{"formula": "In₂C₃N₆", "sg": "C2/m", "case": "uniaxial [100] strain of +3%, laterally clamped", "xc": "evGW0@PBEsol", "calculated bandgap energy [eV]": 2.55}
{"formula": "RbCrF₆", "sg": "R-3", "xc": "HSE06", "calculated bandgap energy [eV]": 2.93}
{"formula": "TiRh₂Al", "sg": "P4/mmm", "xc": "r2SCAN+rVV10", "calculated bandgap energy [eV]": 0.00}
{"formula": "Ag₂TiSe₃", "sg": "Imm2", "xc": "LDA", "calculated bandgap energy [eV]": 0.75}
{"formula": "AgBiS₂ (silver bismuth disulfide)", "sg": "P-4m2", "xc": "CAM-B3LYP", "remark": "doubtful", "calculated bandgap energy [eV]": 2.72, "experiment": "AgBiS2 (phase not stated): optical gap 0.9 eV (reflectivity)"}
{"formula": "HfPbO4", "sg": "P-421m", "case": "on the lattice of HfSnO4", "xc": "HSE06", "calculated bandgap energy [eV]": 3.20}
{"formula": "Pb3SnS4", "sg": "P4/mmm", "xc": "HSE06", "calculated bandgap energy [eV]": 0.26}
{"formula": "SrMgCu₂Si₂", "sg": "P-3m1", "xc": "HSE06", "calculated bandgap energy [eV]": 0.00}
{"formula": "Cu₂HgBr₂I₂", "sg": "P1", "xc": "HSE06", "calculated bandgap energy [eV]": 1.79}
{"formula": "FeCoNi₂", "sg": "P4/mmm", "case": "+2% biaxial strain parallel to (001), zero out-of-plane strain", "xc": "HISS", "remark": "doubtful: it relaxed to a cell whose proportions differ from the given one's by over 8%", "calculated bandgap energy [eV]": 0.00}
{"formula": "AlIn₃P₂AsSb", "sg": "P1", "case": "-1% uniaxial strain parallel to [010]", "xc": "HSE06", "calculated bandgap energy [eV]": 1.22}
{"formula": "KLa₂TaS₄O₂", "sg": "P-1", "xc": "vdW-DF2", "calculated bandgap energy [eV]": 1.52}